DFT-LDA run on NiAs-type AlAs in P63/mmc, +1.2% biaxial strain in the (0001) plane finished: density of states within about 0.2 eV of the Fermi energy = 0.180 states/eV per atom, average Fermi velocity = 7.181 10⁵ m/s, E(ε) − E(0) = 2.151 meV atom⁻¹, average in-plane stress (tensile positive) = 1.756 GPa
r2SCAN meta-GGA run on CuLuSi in P63mc finished: density of states within about 0.2 eV of the Fermi energy = 0.188 states/eV per atom
WC run on ZnPdZrHf in P4mm finished: density of states within about 0.2 eV of the Fermi energy = 0.880 states/eV per atom, average Fermi velocity = 2.932 10⁵ m/s
WC run on Ni2Ti in Cmcm, under uniaxial strain of +2% in the [010] direction (remark: doubtful: the average over energy may be far from the value at the Fermi level itself, and can even change the other way) finished: density of states within about 0.2 eV of the Fermi energy = 0.899 states/eV per atom
DFT (PBEsol) run on In5AsSb4 in R3m finished: density of states within about 0.2 eV of the Fermi energy = 0.047 states/eV per atom, Hill shear modulus = 21.05 GPa, VRH-averaged elastic modulus E = 54.59 GPa, elastic modulus C11 = 76.58 GPa, elastic modulus C12 = 31.07 GPa, elastic modulus C13 = 26.29 GPa
HSE06 hybrid DFT run on AuGeBi in P3m1 finished: density of states within about 0.2 eV of the Fermi energy = 0.332 states/eV per atom, average Fermi velocity = 10.07 10⁵ m/s
MS1 run on Ti2TaNbGe2 in P-4m2 finished: density of states within about 0.2 eV of the Fermi energy = 0.534 states/eV per atom
vdW-DF2 run on NiPd2Ta in P4/mmm finished: density of states within about 0.2 eV of the Fermi energy = 1.783 states/eV per atom, average Fermi velocity = 1.613 10⁵ m/s, spin polarisation in the vicinity of the Fermi level = 23.55 %, largest local spin magnetic moment μ_spin = 0.281 μB
r2SCAN-L run on AgZnSr2P2 in P-6m2 finished: density of states within about 0.2 eV of the Fermi energy = 0.572 states/eV per atom
DFT-LDA run on PdMoHf2 in Fm-3m finished: density of states within about 0.2 eV of the Fermi energy = 0.388 states/eV per atom, average Fermi velocity = 4.881 10⁵ m/s, Hill shear modulus = 79.98 GPa, VRH-averaged elastic modulus E = 210.5 GPa, elastic modulus C11 = 304.2 GPa, elastic modulus C12 = 133.7 GPa
DFT-LDA run on NiLa2C2 in I4/mmm finished: density of states within about 0.2 eV of the Fermi energy = 1.052 states/eV per atom
DFT-LDA run on NiAs-type NbS finished: density of states within about 0.2 eV of the Fermi energy = 0.632 states/eV per atom, average Fermi velocity = 5.290 10⁵ m/s